Within PBEsol+D3(BJ), In1 Sr4 Zn1 [P4/mmm] is found to have a calculated energy gap of 0.00 eV.

Within DD-r2SCANH, thallium iodide [Fm-3m] (constrained to the TlAt lattice) is found to have a calculated energy gap of 3.54 eV. When unstrained TlI (Cmcm) is measured, the band gap is 2.8 eV.